DFT results

With PBEsol, we obtain for neutral Li_i in ferroelectric LiNbO3 (supercell of 40 atoms) a largest host-atom relaxation distance of 0.432 angstrom.
With PBEsol, we obtain for neutral O_i in CuCrO2 [No. 12] (supercell of 32 atoms) a largest host-atom relaxation distance of 0.221 angstrom.